Simulation summary

Q: What does r2SCAN+rVV10 give for Ba5Te4I4Cl2 (P4/n)?
A: The total magnetic moment per atom is 0.00 Bohr magnetons per atom.

Q: What does DFT-r2SCAN give for BAsO3 (R3c)?
A: The ε(0) is 7.7.

Q: What does r2SCAN, of the electrons alone, at long wavelengths give for SrBi2S4 (R-3m)?
A: The birefringence magnitude is 0.580 and the refractive index n is 2.894.

Q: What does DFT-r2SCAN give for ScCuSi (P-62m)?
A: The total magnetic moment per atom is 0.00 Bohr magnetons per atom.